| compound | symmetry | system | method | remark | result | experimental value |
|---|---|---|---|---|---|---|
| orthorhombic Ca$_2$P$_2$Zn | No. 59 | - | r2SCAN meta-GGA | - | static dielectric constant κ 22.8 | - |
| CSnZr$_2$ MAX phase | - | - | PBEsol, quasi-harmonic to first order | - | average linear thermal expansion coefficient at 300 K (PBEsol) 7.4 ppm/°C; average linear thermal expansion coefficient from 300 to 1000 K calculated with PBEsol 8.2 ppm/°C; thermodynamic Gruneisen parameter γ$_{th}$ from PBEsol at T = 300 K 1.50 | linear thermal expansion coefficient = 8.3 10⁻⁶/K (211 MAX phase, polycrystal, dilatometry) |
| hexagonal CuNaS | No. 187 | - | r2SCAN+rVV10 | - | mass per unit volume 3.72 g/cm3; signed distance to the hull of all other phases (positive above) 32 meV/atom; atomisation energy per atom 3.55 eV/atom | - |
| hexagonal Ac$_2$Ir$_2$I | P6$_3$/mmc | - | r2SCAN+rVV10 | - | mass per unit volume 10.41 g/cm3; signed distance to the hull of all other phases (positive above) -30 meV/atom; atomisation energy per atom 5.93 eV/atom; N(E$_F$) 0.80 per eV per atom | - |
| rhombohedral Li$_4$MgS$_2$Se | No. 166 | - | HSE06 hybrid DFT | - | enthalpy of formation -1.43 eV/atom | - |
| rhombohedral LiN$_2$Ta | No. 166 | - | r2SCAN meta-GGA | without LO-TO splitting | highest optical phonon frequency at Γ 689 cm^-1 | - |
| cubic ordered K$_{0.25}$Na$_{0.75}$Cl | No. 221 | - | r2SCAN+rVV10 | - | lowest optic-mode frequency ω$_{opt}$,min 64 cm^-1; ω$_{max}$(Γ) with LO–TO splitting 279 cm^-1; frequency of Na vibrating in phase with its periodic images 129 cm^-1 | - |
| CdSnSeBr2 | Cmcm | gap: HSE06, wavelength: 589, thickness: 500 | r2SCAN with independent particles and HSE06's gap, where absorption reaches 1 per μm | by direct transitions alone, 0.20 eV above the indirect gap | absorption onset (α = 1 μm⁻¹) 3.05 eV | - |